Calculated properties

Task: estimate the HSE06//r2SCAN+rVV10 result for fluorinated bixbyite In2O3(111), with 10.1 F per nm² (remark: one of several forms of this termination; a thin slab's edges, which may be those of its other face).
Answer: conduction band minimum relative to the vacuum level -5.89 eV